Q: What does r²SCAN give for a neutral Xe interstitial in BaCa6Mg2 (P4/mmm) (36-atom cell, from the pure elements)?
A: The ΔEf is 2.21 eV.

Task: estimate the PET-OMAD-S (machine-learned potential) result for a neutral Ge-on-Sn antisite (next to 2 Ge and 2 Si) in SnGe4Si (Cm) (36-atom cell, from the pure elements).
Answer: ΔEf -0.13 eV

Q: What does MACE-MPA-0+D3(BJ) (machine-learned potential) give for a neutral niobium vacancy (VNb) in Ca2AlNbO6 (P21/c) (40-atom supercell, referenced to the pure elements)?
A: The ΔEf is 16.07 eV.

Task: estimate the AM05 result for a neutral Cu interstitial in Rb2As3 (Fmmm) (30-atom cell, Rb-rich) (remark: doubtful: it includes the strain energy of another functional's geometry).
Answer: ΔEf 1.53 eV

Task: estimate the r²SCAN result for a neutral cesium vacancy (VCs) in Cs2N3Br (P4/mbm) (24-atom supercell, referenced to the pure elements).
Answer: ΔEf 4.44 eV

Q: What does r²SCAN give for a neutral zirconium-on-aluminum antisite (ZrAl) in ZrGa2Al (I-4m2) (36-atom supercell, referenced to the pure elements)?
A: The ΔEf is 0.97 eV.

Task: estimate the GGA-PBEsol result for neutral boron at an interstitial site (B_i) in Al5Ge (Cmmm) (Ge-rich case, periodic cell with 36 atoms).
Answer: ΔEf 0.91 eV

Task: estimate the LDA result for a neutral antimony vacancy (VSb) (site 1 of 5) in Ga2Al4AsSb5 (C2) (36-atom supercell, referenced to the pure elements) (remark: doubtful: it includes the strain energy of another functional's geometry).
Answer: ΔEf 3.36 eV

Q: What does r²SCAN give for a neutral gold vacancy (VAu) (14-fold site) in Mg2Au4CuSn (R-3m) (32-atom supercell, referenced to the pure elements)?
A: The ΔEf is 0.17 eV.

Q: What does rVV10 give for a neutral vanadium vacancy (Vac_V) (6-fold site) in WVS3Te (P3m1) (36-atom supercell, referenced to the pure elements)?
A: The ΔEf is 4.59 eV.

Q: What does GGA-PBEsol give for a neutral hafnium self-interstitial (Hf_i) in Y5Hf3N8 (R-3m) (32-atom supercell, referenced to the pure elements)?
A: The ΔEf is 10.93 eV.

Q: What does SevenNet-l3i5 (machine-learned potential) give for a neutral arsenic vacancy (VAs) (site 3 of 4) in In3Ga2As4Sb (Cm) (30-atom supercell, referenced to the pure elements)?
A: The ΔEf is 1.85 eV.